interstitial H near the interface of SiO2 on the polar faces of GaN (4.8 Å into the GaN from interface 2, the N face, (000-1), of GaN against SiO2, bonded to 1 N at charge +1, bonded to 3 Ga at charge -1) was studied in HSE (remark: one site in one model), where its distance from the H atom to its nearest bonded neighbor, Ga, in the -1 charge state equals 1.798 Å.